Simulation summary

Compound & Space group & Case & Functional & Surface energy [J/m²] \\
\hline
orthorhombic GeTe & Pnma & (0 1 1)-oriented surface & r²SCAN+rVV10 & 0.33 \\
hexagonal Sc7P3 & P6_3mc & (10-10)-oriented surface & r2SCAN meta-GGA & 1.38 \\
rhombohedral Li2ZrWO6 & R3 & (11-26)-oriented surface & r2SCAN meta-GGA & 1.36 \\
defect chalcopyrite CdAl2Te4 & - & (1 0 1)-oriented surface & r2SCAN meta-GGA & 0.45 \\
monticellite (CaMgSiO4) & Pnma & (100) surface & r2SCAN meta-GGA & 1.17 \\
trigonal AlGeTe3 & P-31m & (0001)-oriented surface & r²SCAN+D4 & 0.11 \\
Na3HgBi & R3m & (20-25) surface & r²SCAN+rVV10 & 0.41 \\
cubic Hf3Al3N & Fd-3m & (1 1 1)-oriented surface & r2SCAN meta-GGA & 1.82 \\